Computed values

Calculations on strontium calcium aluminum oxide (Sr3CaAl4O10) (#1) with hybrid DFT (HSE06) (remark: doubtful: the cell and its end members may not have kept one structure) yield an enthalpy of mixing ΔH_mix from the Ima2 end members Ca2Al2O5 and Sr2Al2O5 of 1.788 meV/atom.